compound & space group & system & method & remark & result \\
\hline
(100) Pt$_5$Cu$_2$Ga surface & No. 55 & 8.1 Å film & r2SCAN+SOC & - & density of states within about 0.2 eV of the Fermi level 0.812 states/eV per atom \\
LaSc$_5$Zn$_4$ & - & (101) surface slab, about 10 Å thick (on the ordered crystal's own axes) & DFT (PBEsol) & - & density of states within about 0.2 eV of the Fermi level 1.291 states/eV per atom \\
LaYBi2 & R-3m & (11-20) surface, 9.1 Å film & DFT (LDA) & - & density of states within about 0.2 eV of the Fermi level 0.273 states/eV per atom \\
TaNbNi2Al4 & Cm & (010) surface, 5.6 Å film & r2SCAN+rVV10 & - & density of states within about 0.2 eV of the Fermi level 0.735 states/eV per atom \\
RuIr$_3$ & No. 194 & - & r2SCAN+SOC & - & density of states within about 0.2 eV of the Fermi level 1.062 states/eV per atom \\
Ru4FeAl5 & P4/mmm & - & hybrid DFT (HSE06) & - & density of states within about 0.2 eV of the Fermi level 0.394 states/eV per atom; spin polarisation near the Fermi level -17.02 %; largest spin moment on one atom 2.540 μB \\
Ti4TaCo5 & P4/mmm & - & DFT (PBEsol) & - & density of states within about 0.2 eV of the Fermi level 0.981 states/eV per atom; spin polarisation near the Fermi level 15.00 %; largest spin moment on one atom 0.747 μB \\
(001) La$_2$Sb surface & No. 62 & 10.5 Å film & DFT (r2SCAN) & - & density of states within about 0.2 eV of the Fermi level 1.108 states/eV per atom \\
(100) LaCu$_2$P$_2$ surface & No. 139 & 5.8 Å film & hybrid DFT (HSE06) & - & density of states within about 0.2 eV of the Fermi level 0.395 states/eV per atom \\
CoNi5 & P-6m2 & (11-20) surface, 7.3 Å film & hybrid DFT (HSE06) & doubtful: the run may have ended in a false, metastable or unconverged electronic or spin state & density of states within about 0.2 eV of the Fermi level 0.191 states/eV per atom; spin polarisation near the Fermi level 17.51 %; largest spin moment on one atom 2.267 μB \\
Sc$_2$CoGa & - & (110) surface slab, about 9 Å thick & HSEsol & not the ground state & density of states within about 0.2 eV of the Fermi level 0.267 states/eV per atom; spin polarisation near the Fermi level -20.12 %; largest spin moment on one atom 1.779 μB \\
HfIrCoIn & No. 216 & - & DFT (r2SCAN) & - & density of states within about 0.2 eV of the Fermi level 0.300 states/eV per atom; mean Fermi velocity 5.126 10⁵ m/s; spin polarisation near the Fermi level 77.83 %; largest spin moment on one atom 1.334 μB \\
(11-20) Ta$_4$ZnGaC$_2$ surface & No. 187 & 7.7 Å film & r2SCAN+SOC & - & density of states within about 0.2 eV of the Fermi level 0.452 states/eV per atom \\
Sc4Au3In & R-3m & - & DFT (PBEsol) & - & density of states within about 0.2 eV of the Fermi level 0.814 states/eV per atom; shear modulus (Hill average) 34.40 GPa; Young's modulus (Hill average) 93.00 GPa; elastic constant C11 161.4 GPa; elastic constant C12 87.75 GPa; elastic constant C13 66.98 GPa \\
(11-20) ZrCuSn surface & No. 186 & 8.8 Å film & DFT (r2SCAN) & - & density of states within about 0.2 eV of the Fermi level 0.632 states/eV per atom \\
SrIrNiSb$_2$ & - & (100) surface slab, about 11 Å thick (on the ordered crystal's own axes), with Rh for the outermost Ir & optB88-vdW & - & density of states within about 0.2 eV of the Fermi level 0.657 states/eV per atom \\